Simulation summary

Crystal	Symmetry	Theory	Atomic volume [Å³/atom]
hexagonal Hf3Sn	#194	GGA-PBEsol	20.9